TaMnCo2 (Fm-3m, No. 225), (110) surface plane, t_film = 6.2 Å
functional: hybrid DFT (HSE06)
remark: doubtful: it includes the strain energy of another functional's geometry
specific surface energy: 2.72 J/m²

La3Y3P2As4 (C2, No. 5)
functional: hybrid DFT (HSE06)
average DOS within approximately ±0.4 eV of the Fermi level: 0.059 states/eV per atom

Mg4SnSeS2Te2 (Pm, No. 6)
functional: SevenNet-0 (machine-learned potential)
mixing energy relative to Mg4SnS3Te2 and Mg4SnSe3Te2 in the R3m structure: -0.760 meV atom⁻¹

Pb4CdSTe4 (R-3m)
functional: DFT (PBEsol)
electron band mass: 0.17 mₑ

CdI2-type SiS2 (P-3m1)
functional: HSE06+D3(BJ)
calculated largest eigenvalue gap in the neighborhood of the Fermi level: 2.218 eV
calculated ε(lowest unoccupied) − ε(highest occupied): 2.218 eV

Mg5Sc3 (Cmmm), Mn substituting for Sc (14-fold site), 1 in 12
functional: DFT (PBEsol)
substitution energy E_sub: 1.28 eV

calcium monoaluminate (P2_1/m, No. 11), Pb replacing Al (site 1 of 2), on 1 of 8 sublattice sites
functional: DFT-LDA
cell spin magnetic moment: 0.963 μB
maximum site-projected spin moment: 0.419 μB

InGaNAs (Pmc2_1, No. 26), (110) surface plane, t_film = 13.2 Å
functional: N12
remark: doubtful: it includes the strain energy of another functional's geometry
specific surface energy: 0.53 J/m²